rev-vdW-DF2 predicts that a sheet of CrSiTe3 (R-3) (2 layers) has a maximum spin magnetic moment on a single atom of 3.025 Bohr magnetons.

GGA-PBEsol gives ClNa (110) (t_film = 5.9 Å) a γ_surf of 0.37 J m⁻². In the lab, ClNa (Fm-3m) shows a surface energy of 0.3 J/m² (single crystal).

r²SCAN predicts that ordered Ge0.5Si0.5O2 (001) (P2_1/c) (t_film = 9.4 Å) has a conduction band minimum below the vacuum level of 4.26 eV.

PBE+D2 gives Sb2SeTe2 (R-3m) (remark: doubtful: it includes the strain energy of another functional's geometry) a formation enthalpy of -0.15 eV/atom.